1. MgZn2-type Ni3SiW2: r2SCAN meta-GGA (remark: the magnetic order is undecided) net magnetic moment μ 0.26 μB/atom
2. Nb2S in P4/nmm: r2SCAN+D4 net magnetic moment μ 0.00 μB/atom
3. As3F6S4Sb in #57: r2SCAN+rVV10 shear modulus G 6 GPa, E-modulus 15 GPa
4. La5Au2Bi3Sb2 (lanthanum gold bismuth antimonide) in #164: r2SCAN+rVV10 volume 31.3 Å3/atom
5. Bi12IrO28ReTa2 in #1, (001) facet: r2SCAN meta-GGA (remark: may be polar) surface energy σ 0.62 J m-2
6. B2BaNa4O30Si10Ti2 in #2: r2SCAN+rVV10 net magnetic moment μ 0.00 μB/atom
7. Cs5HgCl4 (cesium mercury chloride) in #123: r2SCAN+rVV10 (remark: the magnetic order is undecided) net magnetic moment μ 0.00 μB/atom
8. HfSbSeSi4TiZr in #38, (001) facet: r2SCAN meta-GGA (remark: on the second side of (001), next to Se and Zr) kinetic barrier to dissociative adsorption of H2 gas with the r2SCAN meta-GGA 2.05 eV, r2SCAN dissociative adsorption energy of H2 (adjacent fragments) 1.78 eV, E_TS for H2 dissociation in r2SCAN 2.05 eV
9. Ba2LuH3O2 in Cccm: an estimate of Ce³⁺'s light (r2SCAN+U ΔSCF and a learned potential's force constants, scaled to measurement) est. Ce(III) 5d-to-4f transition energy in emission 1.76 eV
10. BCuS2 in #26: r2SCAN meta-GGA ΔE_f -0.40 eV atom⁻¹
11. Pd6PtAu2Hg9 intermetallic in #65, (313) facet: r2SCAN meta-GGA work function Φ 4.66 eV
12. Ni3Ga2Al2 intermetallic in #139: r2SCAN meta-GGA density 7.06 g/cc, energy above the convex hull of competing phases 122 meV/atom, cohesive energy of the solid 4.26 eV atom⁻¹, DOS at E_F 0.32 per eV per atom
13. iron monoboride (FeB) in #141: r2SCAN meta-GGA ΔE_f -0.26 eV atom⁻¹ [experiment: FeB (Pnma): formation enthalpy -70 kJ/mol, or -0.363 eV/atom (approximate value)]
14. Tl2ThBr6 (thallium thorium bromide) in #15: HSE06 hybrid DFT calculated E_g^dir 4.07 eV, calculated E_g^SOC 3.90 eV
15. K2PdAu2 intermetallic in #64, (021) facet: r2SCAN+rVV10 work function Φ 2.18 eV
16. W2OsN (tungsten osmium nitride) in #194, (0001) facet: r2SCAN meta-GGA work function Φ 5.77 eV
17. Sc9Zr10N20 (scandium zirconium nitride) in #166: a learned potential, on a structure that the potential relaxed and DFT didn't MLIP-relaxed volume (no DFT relaxation) 11.67 Å3/atom, formation energy from a machine-learning potential on its own relaxed structure without DFT relaxation -1.929 eV atom⁻¹, ML-potential decomposition energy (negative if stable, structure relaxed by the potential and not by DFT) 70 meV/atom
18. V2Tc intermetallic in #65: r2SCAN meta-GGA density 8.23 g/cc, cohesive energy of the solid 5.52 eV atom⁻¹, DOS at E_F 0.551 per eV per atom
19. Ca4IrGa12 in Im-3m, (111) surface: r2SCAN meta-GGA surface energy σ 0.89 J m-2
20. HgMgP4Si2 in #82: r2SCAN meta-GGA volume 21.0 Å3/atom
21. AgKMgO4Sn in #14, (11-1) facet: r2SCAN meta-GGA surface energy σ 0.84 J m-2
22. Hf3W4C7 in P63/mmc: r2SCAN meta-GGA shear modulus G 232 GPa, E-modulus 565 GPa
23. CuAu2NbSe4 in P-42m: r2SCAN meta-GGA high-frequency dielectric constant ε_∞ (r2SCAN) 7.81
24. HP-bismuth oxide, (10-10) facet: r2SCAN meta-GGA surface energy σ 0.40 J m-2